DFT results

formula; symmetry; theory; result
Sc3PdGa3; C2/m; r2SCAN meta-GGA; "electron occupation of the 4p subshell per gallium atom 2.6; mean energy of the filled gallium 4p states measured from the Fermi level -2.29 eV"
CdP15; P-1, No. 2; r2SCAN+rVV10; "electron occupation of the 4d subshell per cadmium atom 10; mean energy of the filled cadmium 4d states measured from the Fermi level -10.04 eV; electron occupation of the 3p subshell per phosphorus atom 3.4; mean energy of the filled phosphorus 3p states measured from the Fermi level -5.33 eV"
C16H12BrN; C2, No. 5; r2SCAN+rVV10; "electron occupation of the 2p subshell per carbon atom 2.8; occupied C 2p band center relative to the valence band maximum -4.44 eV; electron occupation of the 1s subshell per hydrogen atom 0.7; occupied H 1s band center relative to the valence band maximum -5.58 eV; electron occupation of the 2p subshell per nitrogen atom 3.5; occupied N 2p band center relative to the valence band maximum -3.02 eV"
MnPd3Ga; C2/c, No. 15; r2SCAN meta-GGA; "electron occupation of the 4p subshell per gallium atom 2.3; mean energy of the filled gallium 4p states measured from the Fermi level -3.80 eV"
Y2MgCu2; C2/c, No. 15; r2SCAN meta-GGA; "electron occupation of the 4d subshell per yttrium atom 2.3; mean energy of the filled yttrium 4d states measured from the Fermi level -1.75 eV; electron occupation of the 3d subshell per copper atom 9.7; mean energy of the filled copper 3d states measured from the Fermi level -3.29 eV"
EuZnSi; P63/mmc, No. 194; r2SCAN meta-GGA; "electron occupation of the 3p subshell per silicon atom 3.5; mean energy of the filled silicon 3p states measured from the Fermi level -2.13 eV"
La2C2Se; C2/c, No. 15; r2SCAN meta-GGA; "electron occupation of the 5d subshell per lanthanum atom 1.8; electron occupation of the 4f subshell per lanthanum atom 0.2; mean energy of the filled lanthanum 4f states measured from the Fermi level -2.30 eV; electron occupation of the 2p subshell per carbon atom 3.0; electron occupation of the 4p subshell per selenium atom 4.6; mean energy of the filled selenium 4p states measured from the Fermi level -3.39 eV"
K3U2TiS6; C2/m, No. 12; r2SCAN meta-GGA; "electron occupation of the 3p subshell per potassium atom 6.0; mean energy of the filled potassium 3p states measured from the Fermi level -15.20 eV; electron occupation of the 6d subshell per uranium atom 2.2; electron occupation of the 5f subshell per uranium atom 3.0; mean energy of the filled uranium 5f states measured from the Fermi level -0.92 eV; electron occupation of the 3d subshell per titanium atom 2.7"
Ba2AuTe3; Cmcm, No. 63; r2SCAN+rVV10; "electron occupation of the 5p subshell per tellurium atom 5.0; mean energy of the filled tellurium 5p states measured from the Fermi level -1.81 eV"
RbEuO2; R-3m, No. 166; r2SCAN meta-GGA; "electron occupation of the 2p subshell per oxygen atom 5.0; occupied O 2p band center relative to the valence band maximum -2.25 eV"
Zr5Mn4Fe; P4/mmm; r2SCAN meta-GGA; "electron occupation of the 4d subshell per zirconium atom 3.3; mean energy of the filled zirconium 4d states measured from the Fermi level -1.91 eV; electron occupation of the 3d subshell per manganese atom 5.6; mean energy of the filled manganese 3d states measured from the Fermi level -2.85 eV; electron occupation of the 3d subshell per iron atom 6.9; mean energy of the filled iron 3d states measured from the Fermi level -1.74 eV"
Ba2AgZn6Ga; C2/m; r2SCAN meta-GGA; "electron occupation of the 4s subshell per gallium atom 1.7; mean energy of the filled gallium 4s states measured from the Fermi level -6.02 eV; electron occupation of the 4p subshell per gallium atom 3.4; mean energy of the filled gallium 4p states measured from the Fermi level -2.26 eV"
C6H10N8S2; C2/c, No. 15; r2SCAN+rVV10; "electron occupation of the 3p subshell per sulfur atom 3.9; occupied S 3p band center relative to the valence band maximum -2.87 eV"
GdYO2S; P3m1; r2SCAN meta-GGA; "electron occupation of the 5d subshell per gadolinium atom 1.4; occupied Gd 5d band center relative to the valence band maximum -2.85 eV; electron occupation of the 4f subshell per gadolinium atom 7.1; occupied Gd 4f band center relative to the valence band maximum -3.02 eV; electron occupation of the 4d subshell per yttrium atom 1.4; occupied Y 4d band center relative to the valence band maximum -2.80 eV"
LiGe2O2(AsO4); C2/c, No. 15; r2SCAN meta-GGA; "electron occupation of the 4p subshell per arsenic atom 1.6; occupied As 4p band center relative to the valence band maximum -4.41 eV; electron occupation of the 2p subshell per oxygen atom 5.0; occupied O 2p band center relative to the valence band maximum -3.52 eV"
YInO3; R-3c, No. 167; r2SCAN meta-GGA; "electron occupation of the 2p subshell per oxygen atom 5.0; occupied O 2p band center relative to the valence band maximum -1.81 eV"
Li17Ag3Sn6; P31m, No. 157; r2SCAN meta-GGA; "electron occupation of the 4d subshell per silver atom 9.8; mean energy of the filled silver 4d states measured from the Fermi level -4.89 eV; electron occupation of the 5s subshell per tin atom 1.6; mean energy of the filled tin 5s states measured from the Fermi level -7.02 eV; electron occupation of the 5p subshell per tin atom 3.9; mean energy of the filled tin 5p states measured from the Fermi level -1.49 eV"
Ba2IrGa; R3m, No. 160; r2SCAN+rVV10; "electron occupation of the 5p subshell per barium atom 6.0; mean energy of the filled barium 5p states measured from the Fermi level -14.09 eV; electron occupation of the 5d subshell per iridium atom 8.4; mean energy of the filled iridium 5d states measured from the Fermi level -2.32 eV; electron occupation of the 4s subshell per gallium atom 1.5; mean energy of the filled gallium 4s states measured from the Fermi level -6.58 eV"
Y2RuGeSi; C2/m; r2SCAN meta-GGA; "electron occupation of the 4p subshell per germanium atom 2.8; mean energy of the filled germanium 4p states measured from the Fermi level -3.36 eV; electron occupation of the 3p subshell per silicon atom 3.0; mean energy of the filled silicon 3p states measured from the Fermi level -2.74 eV"
C11H9F3N2O3; P-1, No. 2; r2SCAN+rVV10; "electron occupation of the 2p subshell per nitrogen atom 2.8; occupied N 2p band center relative to the valence band maximum -4.40 eV; electron occupation of the 2p subshell per fluorine atom 5.2; occupied F 2p band center relative to the valence band maximum -5.60 eV"
MgPdPt4As; P4/mmm, No. 123; r2SCAN meta-GGA; "electron occupation of the 4d subshell per palladium atom 9.4; mean energy of the filled palladium 4d states measured from the Fermi level -2.65 eV; electron occupation of the 5d subshell per platinum atom 9.0; mean energy of the filled platinum 5d states measured from the Fermi level -3.11 eV; electron occupation of the 4s subshell per arsenic atom 1.6; mean energy of the filled arsenic 4s states measured from the Fermi level -12.52 eV"
Rh6AuIn5; Cmmm; r2SCAN meta-GGA; "electron occupation of the 5p subshell per indium atom 2.0; mean energy of the filled indium 5p states measured from the Fermi level -4.04 eV"
PbGa2I6; R3, No. 146; r2SCAN+rVV10; "electron occupation of the 5p subshell per iodine atom 5.2; occupied I 5p band center relative to the valence band maximum -1.95 eV"
CaSc2Rh3; P4/mmm, No. 123; r2SCAN meta-GGA; "electron occupation of the 3d subshell per scandium atom 1.8; mean energy of the filled scandium 3d states measured from the Fermi level -2.42 eV; electron occupation of the 4d subshell per rhodium atom 8.6; mean energy of the filled rhodium 4d states measured from the Fermi level -2.33 eV"
BaYCu2O5; P4/mmm, No. 123; r2SCAN meta-GGA; "electron occupation of the 5p subshell per barium atom 5.9; mean energy of the filled barium 5p states measured from the Fermi level -11.20 eV; electron occupation of the 4d subshell per yttrium atom 1.2; mean energy of the filled yttrium 4d states measured from the Fermi level -3.69 eV; electron occupation of the 3d subshell per copper atom 9.1; mean energy of the filled copper 3d states measured from the Fermi level -3.28 eV"
MgPdIn; Pnma, No. 62; r2SCAN meta-GGA; "electron occupation of the 4d subshell per palladium atom 9.5; mean energy of the filled palladium 4d states measured from the Fermi level -3.30 eV; electron occupation of the 5s subshell per indium atom 1.3; mean energy of the filled indium 5s states measured from the Fermi level -5.85 eV; electron occupation of the 5p subshell per indium atom 2.6; mean energy of the filled indium 5p states measured from the Fermi level -2.97 eV"
La3PdAg3; Imm2, No. 44; r2SCAN meta-GGA; "electron occupation of the 5d subshell per lanthanum atom 2.2; mean energy of the filled lanthanum 5d states measured from the Fermi level -1.81 eV; electron occupation of the 4f subshell per lanthanum atom 0.1; mean energy of the filled lanthanum 4f states measured from the Fermi level -1.95 eV; electron occupation of the 4d subshell per palladium atom 9.3; mean energy of the filled palladium 4d states measured from the Fermi level -3.16 eV"
Y2Rh5Ga4; Fmmm, No. 69; r2SCAN meta-GGA; "electron occupation of the 4d subshell per yttrium atom 1.7; mean energy of the filled yttrium 4d states measured from the Fermi level -2.49 eV; electron occupation of the 4d subshell per rhodium atom 8.4; mean energy of the filled rhodium 4d states measured from the Fermi level -2.41 eV; electron occupation of the 4s subshell per gallium atom 1.1; mean energy of the filled gallium 4s states measured from the Fermi level -6.91 eV"
Bi2Cu2HfO4S2; I4/mmm, No. 139; r2SCAN meta-GGA; "electron occupation of the 5d subshell per hafnium atom 1.5; occupied Hf 5d band center relative to the valence band maximum -5.71 eV; electron occupation of the 2p subshell per oxygen atom 4.9; occupied O 2p band center relative to the valence band maximum -4.85 eV; electron occupation of the 3p subshell per sulfur atom 4.9; occupied S 3p band center relative to the valence band maximum -3.85 eV"
Cs3Ag2BiBr8; P-3m1, No. 164; r2SCAN+rVV10; "electron occupation of the 5p subshell per cesium atom 6.0; occupied Cs 5p band center relative to the valence band maximum -7.41 eV; electron occupation of the 4d subshell per silver atom 9.9; occupied Ag 4d band center relative to the valence band maximum -2.28 eV; electron occupation of the 6s subshell per bismuth atom 2.0; occupied Bi 6s band center relative to the valence band maximum -10.02 eV"
C4H7NO6P2S2; P-1; r2SCAN+rVV10; "electron occupation of the 2p subshell per oxygen atom 5.0; occupied O 2p band center relative to the valence band maximum -3.60 eV; electron occupation of the 2p subshell per nitrogen atom 3.5; occupied N 2p band center relative to the valence band maximum -6.82 eV; electron occupation of the 3p subshell per sulfur atom 3.7; occupied S 3p band center relative to the valence band maximum -3.59 eV"
Li2Cr(PO4)2; Cc; r2SCAN+U; "electron occupation of the 3d subshell per chromium atom 3.9; occupied Cr 3d band center relative to the valence band maximum -3.42 eV; electron occupation of the 3p subshell per phosphorus atom 1.0; occupied P 3p band center relative to the valence band maximum -5.50 eV; electron occupation of the 2p subshell per oxygen atom 5.0; occupied O 2p band center relative to the valence band maximum -3.30 eV"